PET-OMat-S (machine-learned potential) predicts that HfNb<sub>3</sub>N<sub>4</sub> (Pmm2, orthorhombic) has an energy relative to the ordered Imm2 structure of 0.603 meV atom⁻¹.
DFT-LDA predicts that InGaAlP<sub>3</sub> (C222, orthorhombic) (remark: doubtful: it includes the strain energy of another functional's geometry) has an energy relative to the ordered Imm2 structure of 0.561 meV atom⁻¹.
PET-OMat-S (machine-learned potential) gives MgZn<sub>2</sub>S<sub>3</sub> (Cc, monoclinic) an energy relative to the ordered Imm2 structure of -0.299 meV atom⁻¹.
DFT-LDA gives Zn3S2Se (Cm) (Cm order) an energy relative to the ordered Imm2 structure of 2.684 meV atom⁻¹.
PBE+D3(BJ) gives LaLuAl<sub>2</sub>O<sub>6</sub> (Pmma, orthorhombic) (ordering with Pmma symmetry, 33% of pairs unlike) (remark: doubtful: it includes the strain energy of another functional's geometry) an energy relative to the ordered Imm2 structure of 5.472 meV atom⁻¹.
PET-OMat-S+D3(BJ) (machine-learned potential) predicts that GaAl<sub>2</sub>P<sub>3</sub> (Cc, monoclinic) has an energy relative to the ordered Imm2 structure of -0.021 meV atom⁻¹.
r2SCAN0 gives GaAl<sub>2</sub>Sb<sub>3</sub> (Cm, monoclinic) (atomic ordering with Cm symmetry) (remark: doubtful: it includes the strain energy of another functional's geometry) an energy relative to the ordered Imm2 structure of 0.175 meV atom⁻¹.
DFT (PBE) gives Fe<sub>3</sub>CoB<sub>4</sub> (Pc, monoclinic) (remark: doubtful: it includes the strain energy of another functional's geometry) an energy relative to the ordered Imm2 structure of 13.55 meV atom⁻¹.